Simulation summary

DFT (PBE) gives orthorhombic Cu3Rh [Cmme, orthorhombic] (pressure: 4 GPa) a volume of 12.5 Å³ per atom.
DFT (r2SCAN) gives monoclinic LuO7ScSi2 [C2, monoclinic] (pressure: 8 GPa) a volume of 11.5 Å³ per atom.
PET-MAD-S 1.6+D3(BJ) (machine-learned potential) predicts that tetragonal GeHfO8SiZr [I-4, tetragonal] (ε_biax = +1.6% in the (001) plane) has a volume of 10.2 Å³ per atom.
EAM (force field) predicts that rhombohedral FeNi2Pt [R-3m, rhombohedral] has a volume of 11.9 Å³ per atom.
PET-OMat-S (machine-learned potential) predicts that monoclinic Co3Fe4Mn [Pm, monoclinic] (ε_[001] = -1%, uniaxial) has a volume of 11.4 Å³ per atom.
PET-MAD-S 1.6 (machine-learned potential) predicts that InAlP2 [P3m1] (-1% biaxial strain in the (11-20) plane) has a volume of 22.8 Å³ per atom.
DFT (PBE) predicts that orthorhombic NbW2 [Fmmm, orthorhombic] has a volume of 16.7 Å³ per atom.
MACE-MPA-0 (machine-learned potential) gives monoclinic Ge4Ni2PdPt [Pm, monoclinic] (ε_biax = +2.4% in the (001) plane) a volume of 15.5 Å³ per atom.
DFT (PBE) gives monoclinic GeN4SiZn2 [P21, monoclinic] (ε_[100] = -3%, uniaxial) a volume of 11.0 Å³ per atom.
DFT (PBE) predicts that orthorhombic ordered Sn0.5Ge0.125Si0.375 [Pmm2, orthorhombic] (ε_biax = -2.4% in the (010) plane) has a volume of 27.4 Å³ per atom.
DFT (LDA) gives tetragonal FeMnNi2 [I-4m2, tetragonal] (ε_biax = +2.4% in the (001) plane) (remark: not the ground state) a volume of 11.0 Å³ per atom.
PET-OMat-S (machine-learned potential) gives SnPdTe2S2 [P2/m] a volume of 25.4 Å³ per atom.